Task: estimate the harmonic transition-state theory on rev-vdW-DF2 result for the reaction CH3NC(CH2)O* → CH3NC(CH)O* + H* on Ru(10-11) (remark: this method missed its lab check on barriers).
Answer: log10 of the forward rate constant in s⁻¹ (200 °C) 9.0, log10 of the forward rate constant in s⁻¹ (300 °C) 9.8, log10 of the forward rate constant in s⁻¹ (400 °C) 10.3 and log10 of the backward rate constant in s⁻¹ (300 °C, per site at unit coverages) 7.4

Q: What does harmonic transition-state theory on RPBE//rev-vdW-DF2 give for the reaction SiH2Br2* → SiHBr2* + H* on Mo(110) (remark: it probably has a faster way to split; the saddle is mainly another motion than the bond's breaking; further bonds break past the saddle)?
A: The log10 of the forward rate constant in s⁻¹ (200 °C) is 11.2, the log10 of the forward rate constant in s⁻¹ (300 °C) is 11.4, the log10 of the forward rate constant in s⁻¹ (400 °C) is 11.7, the log10 of the backward rate constant in s⁻¹ (300 °C, per site at unit coverages) is 11.2 and the log10 of the reaction probability per collision from the gas (300 °C) is 0.0.

Q: What does harmonic transition-state theory on r2SCAN+rVV10//rev-vdW-DF2 give for the elementary step MoOCl* + * → MoCl* + O* on tetragonal MoSi$_{2}$(112) with Si termination (remark: the same calculation in rev-vdW-DF2 missed its lab check on barriers)?
A: The log10 of the forward rate constant in s⁻¹ (200 °C) is 0.4, the log10 of the forward rate constant in s⁻¹ (300 °C) is 2.6, the log10 of the forward rate constant in s⁻¹ (400 °C) is 4.2 and the log10 of the backward rate constant in s⁻¹ (300 °C, per site at unit coverages) is 2.6.

Q: What does harmonic transition-state theory on rev-vdW-DF2 give for the surface reaction AlH$_{2}$I_ads → AlH$_{2}$_ads + I_ads on RhAl(110), Al/Rh termination (remark: this method missed its lab check on barriers; a bond is so stretched that an adsorbate may be little more than its pieces; the barrier may be far too high, as the path may not begin at the reactant's lowest pose; the saddle is mainly another motion than the bond's breaking)?
A: The log10 of the forward rate constant in s⁻¹ (200 °C) is 5.3, the log10 of the forward rate constant in s⁻¹ (300 °C) is 6.4 and the log10 of the forward rate constant in s⁻¹ (400 °C) is 7.2.